First-principles data

r2SCAN+rVV10 run on methylated amorphous SiO2 (a model of SiOCH), with 2.8 Si-CH3 and 1.4 OH per nm², carrying the product of O-H* + MoOF4 → O-MoOF3* + HF, H2 adsorbed, 1.45 nm² cell (remark: one patch of a glass that a learned potential made; the reference surface relaxed to a lower form; the slab may have a lower form) finished: shortest distance from the molecule's H to the surface's Mo = 2.74 Å, net Bader charge of the adsorbed molecule = 0.02 e